Calculated properties

Within LAK on r²SCAN geometries, an O atom (bonded to 2 In and 2 Ga at 1.84 to 2.31 Å) in amorphous indium gallium oxide with an atomic In:Ga ratio of 3:1 (defect-free, quenched sample 6) (remark: such values missed their lab check; a learned potential made the glass) is found to have a ¹⁷O NMR quadrupolar coupling parameter C_Q of -2.03 MHz. Within DFT-r2SCAN, a dangling bond on a Si atom bonded to three N, with H added, near the interface of Si3N4 on the polar orientations of Al0.25Ga0.75N (1.0 Å into the amorphous Si3N4 from interface 2, the N face, (000-1), of Al0.25Ga0.75N against Si3N4) (remark: one site in one model; a lower structure may be missing; the defect moves or rebonds away from this site; not checked against measurements) is found to have a binding energy of H relative to an interstitial H 5.7 Å into the amorphous Si3N4, EF at the conduction-band minimum of Al0.25Ga0.75N (positive = bound) of 1.15 eV. The F-N pair (F_{O}–N_{O}) in monoclinic zirconia (space group P21/c) (charge -1, spin 1/2, on the O site with 4 Zr at a mean 2.21 Å and the O site with 3 Zr at a mean 2.09 Å, about C1 symmetry, nucleus: O with 4 Zr at 2.14 to 2.27 Å, 3.87 Å from the atom with the most spin) was studied in PBEsol on HSE06 geometries, where its ¹⁷O A_iso equals 0.29 MHz, its A_dip(¹⁷O) (A∥ = A_iso + 2A_dip) equals -3.17 MHz, its oxygen-17 quadrupole coupling constant (QCC) equals -0.60 MHz and its Voronoi spin population of the atom equals 0.034 electrons. Within rev-vdW-DF2, atomic I adsorbed on Ni-terminated δ-Ni2Si(100) (axes b < a < c) precovered with 2.9 PF3 per nm² (1.05 nm² cell) is found to have a q_Bader(ads) of -0.20 e, a ΔΦ (after minus before adsorption) of 0.03 eV and a harmonic ν_max of the adsorbate of 127 cm-1. The band of the Si-O stretch of OH bonded to Hf and Si (one mode per cell) at the reacting site before the step O-HfCl3* + H2O2 → O-HfCl2(OOH)* + HCl (earlier: HfCl4 binds at O-H and loses Cl as HCl) on α-cristobalite SiO2(101) slab bearing 4.9 single silanols (≡Si-OH) per square nanometer of surface (1.6 nm² cell) was studied in rev-vdW-DF2 (remark: not checked against measurements; less sure, as it couples to atoms that were held), where its infrared band strength per cell for out-of-plane polarisation equals 33 km/mol. the reaction Hf(NH3)Cp2* → Hf(NH2)Cp2* + H* on Hf/N-terminated HfN(100) was studied in rev-vdW-DF2 (remark: the barrier may be far too high, as the path may not begin at the reactant's lowest pose; DFT didn't follow the whole path), where its N-H bond length in the transition state (breaking bond) equals 1.37 Å, its imaginary frequency of the transition state (magnitude, rigid slab) equals 1465 cm-1, its Q_ads^TS (Bader, net) equals -0.87 e and its change in forward activation energy on including zero-point energy equals -0.18 eV. interstitial H near the interface of orthorhombic HfO2(100) on amorphous SiO2 (4.0 Å into the orthorhombic HfO2 from interface 2, bonded to 1 O at charge +1, bonded to 3 Hf at charge -1) was studied in TASK (remark: one site in one model; the same calculation in HSE06 missed its lab check), where its trap level Et(+1/-1) referenced to EV of orthorhombic HfO2 equals 3.56 eV. the decomposition of surface-bound H2O to surface-bound OH and H on Mo(321) with 6.3 coadsorbed I atoms per nm² (1.11 nm² cell) was studied in harmonic transition-state theory on optB88-vdW//rev-vdW-DF2 (remark: the same calculation in rev-vdW-DF2 missed its lab check on clean surfaces' barriers), where its 200 °C forward rate constant, log10(k/s⁻¹) equals 9.1, its 300 °C forward rate constant, log10(k/s⁻¹) equals 9.7, its 400 °C forward rate constant, log10(k/s⁻¹) equals 10.1 and its log10 of the reverse rate constant in s⁻¹ at 300 °C, per site at unit coverages equals -0.5. An O atom (bonded to C, and to Al of the surface) of intact adsorbed acetylacetone (enol) on bare a-Al2O3 (coverage 0.90 per nm²) was studied in r²SCAN+rVV10 (remark: one small patch, and a learned potential made the glass; at best metastable, as a reacted form is lower), where its length of the O–C bond equals 1.32 Å, its O(adsorbate)-Al(surface) bond distance equals 1.75 Å and its height h above the top non-H atom of the adsorbate-free slab equals 1.5 Å. A Zn atom (bonded to 4 O; 3.94 Å from the defect) at an O vacancy with one H 2.3 Å away (charge -1; as H on metal; the missing O was bonded to 1 In and 3 Zn; the metals nearest to the vacant site are In at 1.9 Å, Zn at 2.0 Å, Zn at 2.2 Å, Zn at 2.2 Å and In at 3.0 Å) in amorphous indium zinc oxide with an atomic In:Zn ratio of 1:1 was studied in LAK on r²SCAN geometries (remark: such values missed their lab check; a learned potential made the glass; it may ionize in a larger cell; metals trap two of the electrons, and in HSE06 such forms are almost never as stable as charge +1), where its ⁶⁷Zn quadrupolar coupling constant C_Q equals 11.8 MHz. Within LAK on r²SCAN geometries, a Zn atom (bonded to 4 O; 3.10 Å from the defect) at an O vacancy holding two H (charge 0; as two H on metals; the missing O was bonded to 1 Ga and 3 Zn; nearest metals Ga at 1.8 Å, Zn at 2.1 Å, Zn at 2.2 Å, Zn at 3.1 Å and Zn at 3.2 Å) in amorphous Ga-Zn oxide (Ga:Zn = 1:2) (remark: such values missed their lab check; a learned potential made the glass; includes a lasting rearrangement of the glass) is found to have a ⁶⁷Zn quadrupolar coupling constant C_Q of -33.0 MHz. Sn on the B site (Sn_{B}) in cubic boron arsenide (in its lowest form at each charge) was studied in DFT-HSE06 (remark: a charge isn't stable at this strain; not checked against measurements), where its formation energy relative to the unstrained crystal at -1.5% hydrostatic volume strain, defect charge 0 equals 324 meV, its formation energy relative to the unstrained crystal at +1.5% hydrostatic volume strain, defect charge 0 equals -315 meV, its ΔE_form (-2% biaxial strain, (001) plane, q = 0) equals 604 meV, its ΔE_form (+2% biaxial strain, (001) plane, q = 0) equals -730 meV, its strain-induced shift in formation energy for charge state q = 0, uniaxial stress along [110], ε = -1% equals 146 meV and its strain-induced shift in formation energy for charge state q = 0, uniaxial stress along [110], ε = +1% equals -194 meV. Sr on the Cd site (Sr_{Cd}) in CdTe (cadmium telluride) was studied in r²SCAN+rVV10, where its Bader charge of the Sr atom in charge state 0 equals 1.46 e. Within rev-vdW-DF2, the band of the O-H stretch of hydrogen-bonded OH bonded to Hf and In (one mode per cell) at the reacting site before the step O-HfCl3* + H2O → O-HfCl2(OH)* + HCl (earlier: HfCl4 binds at O-H and loses Cl as HCl) on amorphous InGaZnO4 surface carrying 6.9 × 10¹⁴ OH/cm² (1.2 nm² cell) (remark: one small patch, and a learned potential made the glass; other bonds also changed, which the equation doesn't show) is found to have an avg. bond length (stretching bonds) of 1.040 Å. The reaction 1/2 F2(g) → F(surface) on initially bare Ru(10-10), after adsorbing 1.1 F per nm² (0.92 nm² cell) was studied in RPBE//r²SCAN+rVV10 (remark: r2SCAN+rVV10 missed its lab check; r2SCAN+rVV10's magnetism here may be an artefact), where its average reaction energy from zero to this coverage equals -3.07 eV. An Ar interstitial defect (Ar_{i}) in ordered ZnSe0.25S0.75 (space group P-43m) (an ordered alloy) was studied in r²SCAN with HSE06 band edges (remark: the carriers may be the host's own; a lower state may be missing), where its ZPL (e⁻ capture at q = +2) equals 1.92 eV, its Franck–Condon relaxation energy on electron trapping by the +2 charge state equals 1.67 eV, its average phonon energy for electron capture in charge state +2 equals 27 meV, its lower bound on the electron–phonon coupling strength (Huang–Rhys S) for electron capture at defect charge +2 equals 62.8 and its classical energy barrier to non-radiative electron capture by the defect in charge state +2 equals 0.01 eV. Within DFT-r2SCAN, Ge on In's site at the In core of the 30° Shockley partial in InP (space group F-43m) (Burgers vector 1/6⟨112⟩, line along ⟨110⟩, glide plane (111), core structure: glide set, with its core atoms paired along the line, one defect per 16.7 Å of line) is found to have a nearest-neighbour distance of Ge in the bulk, charge state +1 of 2.38 Å and a Löwdin charge of Ge in the bulk, charge state +1 of 0.35 e. restructured pre-fluorinated w-ZnO(10-10) carrying F, after O-to-F exchange of 0.7 O nm⁻² at 2 F per O removed (1.34 nm² cell) was studied in r²SCAN+rVV10, where its modification-induced vacuum level shift, measured against the potential deep inside the slab equals 0.02 eV. gaseous SiHBr2I (name: dibromoiodosilane) was studied in binary-encounter-Bethe (BEB) theory on G0W0 levels//ωB97X-D3(BJ) (remark: this method missed its lab check), where its total electron ionization (EI) cross-section maximum equals 17.2 Å². Within TASK on r²SCAN+rVV10 geometries, a short-circuited RuO2(100)/Hf0.5Zr0.5O2(001)/RuO2(100) capacitor with a polar Pca2_1 film and O-terminated electrodes (8 cation planes thick, ordered alloy, rutile RuO2 strained to fit the film, abrupt single-domain model, polarization counted from cubic fluorite, with 1 O added for each outermost cation at its top interface, at the bottom electrode) (remark: the same calculation in r2SCAN+rVV10 missed its lab check; carriers spilled into the film in r2SCAN+rVV10, so barriers and fields reflect a pinned band edge, not the interface; sensitive to spin; includes any change in the interface's bonding) is found to have a switching-induced shift of the electron injection barrier (P away from minus toward the electrode) of 1.77 eV. Within RPBE ΔSCF on r²SCAN+rVV10 geometries, a surface Co atom (bonded to 9 Co, and to S of the adsorbate; 0.1 Å above the adsorbate-free surface's top heavy atom; one of 2 alike) beside intact adsorbed BuSH on uncovered (0001) face of cobalt (coverage 1.19 per nm²) (remark: its lab check passed, but had no case like this; at best metastable, as a reacted form is lower; about the mean of a spin-split line) is found to have a ΔBE(Co 2p3/2) vs. the substrate peak of -0.13 eV. A neutral C atom on Si's site in clean Si(001)-2×1, strained by +3.0% in its plane (2.51 nm² cell) was studied in r²SCAN+rVV10 (remark: a bare dimer is flat rather than buckled in some state; its k-points omit Γ, so the gap may be too wide; on this stretched face a flat dimer may be lower), where its highest occupied level of the slab (with C in the third atomic layer (between the dimer rows), relative to vacuum) equals -5.04 eV, its lowest unoccupied level of the slab (with C in the third atomic layer (between the dimer rows), relative to vacuum) equals -4.71 eV, its highest occupied level of the slab (with C in the third atomic layer (under a dimer row), relative to vacuum) equals -5.06 eV and its lowest unoccupied level of the slab (with C in the third atomic layer (under a dimer row), relative to vacuum) equals -4.79 eV. Nb on the Hf site (Nb_{Hf}) in monoclinic hafnium oxide (space group P21/c) (in its lowest form at each charge) was studied in DFT-HSE06 (remark: the supercell may bias an open shell's anisotropy; not checked against measurements), where its lowest diagonal component of the elastic dipole tensor in its principal axes, for charge state -1 and a Fermi level at the valence band edge (positive if it swells the crystal) equals -0.8 eV, its second-largest principal value of the elastic dipole tensor Pij at q = -1 with the Fermi level at the valence band edge (positive sign for expansion) equals 0.9 eV and its highest principal component of the elastic dipole tensor, P_max (charge state -1, Fermi level at the valence band maximum, positive for expansion of the host) equals 5.6 eV. N on the Te site (N_{Te}) in ordered Mg0.75Cd0.25Te (space group P-43m) (an ordered alloy, in the growth that favours it most, with chemical potentials relative to the elements of -1.03 eV for N and -1.03 eV for Te) was studied in r²SCAN+rVV10 with HSE06 band edges (remark: not checked against measurements), where its formation energy in the +1 charge state with the Fermi level at the valence band maximum equals 2.98 eV, its formation energy in the -1 charge state with the Fermi level at the valence band maximum equals 3.34 eV and its defect formation enthalpy with the Fermi energy at midgap equals 1.96 eV.